We ran optB88-vdW on Sr2P(110) surface (space group Fd-3m) (slab thickness = 11.0 Å) and found that its vacuum work function is 1.71 eV. When the (001) surface of Ti5Mo (space group P-1) (6.6 Å film) is calculated with r²SCAN+SOC, the vacuum work function is 4.29 eV. When the (110) surface of IrGe2 (space group Fm-3m) (12.5 Å film) is calculated with HSE06 hybrid DFT, the vacuum work function is 4.73 eV. We ran GGA-PBEsol on a (001)-oriented slab of Nb2VC2 (thickness: approx. 11 Å, indexing: ordered cell) and found that its vacuum work function is 3.29 eV. When VMo6(10-11) surface (space group R-3m) (slab thickness = 7.5 Å) is calculated with GGA-PBEsol, the vacuum work function is 4.16 eV. When AgTeSe4(110) surface (space group P2/c) (slab thickness = 7.9 Å) is calculated with r2SCAN meta-GGA, the vacuum work function is 5.10 eV. We ran HSE06+D3(BJ) on a sheet of NbMo2SSe5 (space group Cm) (2 layers) (remark: doubtful) and found that its vacuum work function is 5.71 eV. We ran optB88-vdW on Hf5TiN5(100) surface (space group C2/m) (slab thickness = 14.1 Å) and found that its vacuum work function is 3.60 eV.